DFT results

aqueous Si–C bond cleavage in the low-k SiCOH model cluster Si(OSiH₃)(OH)₂–CH₃ by H2O with the assistance of ethylenediamine, 3 further explicit waters, etchant at 1 mol/L, associative path by ωB97M-V/SMD//B3LYP-D4 (remark: this method missed its lab check) -> Gibbs energy of activation at 25 °C taken as the largest increase from the reactants or any preceding minimum 147.9 kJ mol⁻¹, base-10 logarithm of the per-bond Eyring rate in s⁻¹ at 25 °C and an etchant concentration of 1 mol L⁻¹ -13.1, Eyring log(k2/M⁻¹ s⁻¹) per bond at 25 °C and infinite dilution -13.1
aqueous-phase reaction Sc(OH)F(H₂O)-NHSc(OH)₂(H₂O) + H₂O₂ breaking the Sc-N bond but not the O-O bond of H₂O₂ (cluster model of ScN), 3 further explicit waters, etchant at 1 mol/L, an alternative to the lowest path found, a path on which the metal first binds the new group by ωB97M-V/SMD//B3LYP-D4 (remark: this method missed its lab check; the metal has fewer neighbors than in many solids, so may react far more easily than its film; the metal may hold too few waters; ωB97M-V's barriers on metals are below measured ones; forms with a further bridge, which can be much lower, were left out) -> Gibbs energy of activation at 25 °C taken as the largest increase from the reactants or any preceding minimum 56.9 kJ mol⁻¹
Mo-O cleavage by aqueous acetic acid in a MoO₂(OH)-OMoO₂OH cluster representing MoO₃, 3 further explicit waters, etchant at 1 mol/L, a path on which the metal first binds the new group by ωB97M-V/C-PCM//B3LYP-D4 (remark: this method missed its lab check; the metal has fewer neighbors than in many solids, so may react far more easily than its film; the metal may hold too few waters; ωB97M-V's barriers on metals are below measured ones; forms with a further bridge, which can be much lower, were left out) -> Gibbs energy of activation at 25 °C taken as the largest increase from the reactants or any preceding minimum 57.3 kJ mol⁻¹, base-10 logarithm of the per-bond Eyring rate in s⁻¹ at 25 °C and an etchant concentration of 1 mol L⁻¹ 2.8
aqueous WO₂(OH)-OWO₂OH + HBr reaction (W–O cleavage, WO₃ cluster model), 3 further explicit waters, etchant at 1 mol/L, its parts already together, a path on which the metal first binds the new group by r2SCAN-D4/SMD//B3LYP-D4 (remark: this method missed its lab check; the metal has fewer neighbors than in many solids, so may react far more easily than its film; the metal may hold too few waters; ωB97M-V's barriers on metals are below measured ones; forms with a further bridge, which can be much lower, were left out) -> Gibbs energy of activation at 25 °C taken as the largest increase from the reactants or any preceding minimum 49.7 kJ mol⁻¹, log10 of the Eyring rate constant per bond (s⁻¹) at 25 °C and 1 M preassociated etchant 4.1
H₃PO₄-assisted Si(NHSiH₃)(OH)₂-NHSiH₃ + H2O reaction (aqueous Si–N cleavage, silicon nitride cluster model), 3 further explicit waters, etchant at 1 mol/L, associative path by LC-ωPBE-D3(BJ)/SMD//B3LYP-D4 (remark: this method missed its lab check; another of the molecules may react from a side branch more easily; ωB97M-V's Si-N barriers are far below those from measured etch rates) -> Gibbs energy of activation at 25 °C taken as the largest increase from the reactants or any preceding minimum 50.4 kJ mol⁻¹, base-10 logarithm of the per-bond Eyring rate in s⁻¹ at 25 °C and an etchant concentration of 1 mol L⁻¹ 4.0
oxidation of the Ge–Ge bond in the germanium cluster model Ge(OH)₂F–GeH₃ by HO₂⁻ in aqueous solution, 3 further explicit waters, etchant at 1 mol/L, multistep oxidation by LC-ωPBE-D3(BJ)/SMD//B3LYP-D4 (remark: this method missed its lab check; ωB97M-V's barriers for Ge and SiGe are far above those from measured etch rates) -> Gibbs energy of activation at 25 °C taken as the largest increase from the reactants or any preceding minimum 104.0 kJ mol⁻¹, base-10 logarithm of the per-bond Eyring rate in s⁻¹ at 25 °C and an etchant concentration of 1 mol L⁻¹ -5.4
rupture of the Mo–N bond of MoO₂(OH)-NHMoO₂OH (a molecular model of the oxidised surface of molybdenum nitride) by the OH⁻ anion in water, 3 further explicit waters, etchant at 1 mol/L, hydrolysis by LC-ωPBE-D3(BJ)/SMD//B3LYP-D4 (remark: this method missed its lab check; the metal has fewer neighbors than in many solids, so may react far more easily than its film; the metal may hold too few waters; ωB97M-V's barriers on metals are below measured ones; forms with a further bridge, which can be much lower, were left out) -> Gibbs energy of activation at 25 °C taken as the largest increase from the reactants or any preceding minimum 4.6 kJ mol⁻¹, base-10 logarithm of the per-bond Eyring rate in s⁻¹ at 25 °C and an etchant concentration of 1 mol L⁻¹ 12.0
the aqueous cleavage of the Si-O bond of Si(OH)2F-OH by HF with H3PO4, 3 further explicit waters, etchant at 1 mol/L, its parts already together, associative path by ωB97M-V/C-PCM//B3LYP-D4 (remark: this method missed its lab check) -> Gibbs energy of activation at 25 °C taken as the largest increase from the reactants or any preceding minimum 52.3 kJ mol⁻¹, log10 of the Eyring rate constant per bond (s⁻¹) at 25 °C and 1 M preassociated etchant 3.6